Simulation summary

ordered In0.75Ga0.25P (P-43m) by hybrid DFT (HSE06) → net magnetic moment μ 0.00 Bohr magnetons per atom
MnThI6 (R3) by r²SCAN+U → energy difference ΔE = E(AFM) − E(FM) with both states in the same structure -0.4 meV per magnetic atom, change in E_AFM − EFM per 1% volume expansion 0.02 meV per magnetic atom, FM/AFM ratio of local magnetic moment magnitudes 1.00